* ice XI (H2O): optB86b-vdW density 1.01 g/cm³, energy above competing phases -322 meV/atom [measured: density 0.92 g/cm³ (ice XI (orthorhombic))]
* Li7Si2 [P-3m1]: r²SCAN shear modulus 28 GPa, Young's modulus 66 GPa